## AcMg₂Pd₂ (P4/nmm)
r²SCAN results
enthalpy of formation: -0.61 eV atom⁻¹

## CrOBr (Pmmn)
r2SCAN+rVV10 results
enthalpy of formation: -1.80 eV atom⁻¹

## BaIn₂GeTe₆ (C2/m)
r2SCAN+rVV10 results
enthalpy of formation: -0.64 eV atom⁻¹

## Ba₂IrGa (P2₁/m)
r²SCAN results
enthalpy of formation: -0.40 eV atom⁻¹